With r2SCAN meta-GGA, we obtain for interstitial O in CaLaSiI3 [P-3m1] a binding energy (BE) of one additional O atom of 4.37 eV, a V(host + one O atom) − V(host) of 13.7 Å³ and a net spin moment change of the simulation cell after inserting one oxygen atom of 0.00 μ_B.